Calculated properties

Crystal & Case & Method & Remark & Result \\
\hline
Si0.5Ge0.5(100)-(2×1), with one F on each dimer atom & etch step (*Ge)2(*SiF)GeF + HF(g) → (*Ge)2GeF2 + *SiHF (HF breaking the Ge-Si dimer bond), 1.22 nm² cell & r2SCAN+rVV10 & one random arrangement of the alloy & Ge-F distance at the transition state (a bond that the reaction forms) 2.10 Å; Si-H distance at the transition state (a bond that the reaction forms) 2.17 Å; F-H distance at the transition state (a bond that the reaction breaks) 1.00 Å; Ge-Si distance at the transition state (a bond that the reaction breaks) 3.17 Å; lower bound on the transition state's imaginary frequency 197 cm-1 \\
clean germanium (100) surface with buckled Ge-Ge dimers and p(2×2) periodicity & etch step (*Ge)2(*GeF)GeF → (*Ge)2GeF2 + *Ge (F moving from its neighbour; once the site has reacted with 1 F2), surface area of 1.28 nm² per cell & r2SCAN+rVV10 & - & Ge-F distance at the transition state (a bond that the reaction forms) 1.89 Å; Ge-F distance at the transition state (a bond that the reaction breaks) 2.31 Å; lower bound on the transition state's imaginary frequency 106 cm-1 \\
(111)-oriented silicon in which every top surface atom carries one H atom & etch step (*Si)GeHF2 + HF(g) + H2O(g) → *SiH + GeHF3(g) + H2O(g) (HF breaking the last Ge-Si back bond, with H2O as the proton's relay), simulation cell of 1.15 nm² & r2SCAN+rVV10 & - & Ge-F distance at the transition state (a bond that the reaction forms) 1.81 Å; O-H distance at the transition state (a bond that the reaction forms) 0.98 Å; Si-H distance at the transition state (a bond that the reaction forms) 1.82 Å; F-H distance at the transition state (a bond that the reaction breaks) 3.25 Å; O-H distance at the transition state (a bond that the reaction breaks) 1.32 Å; Ge-Si distance at the transition state (a bond that the reaction breaks) 2.60 Å \\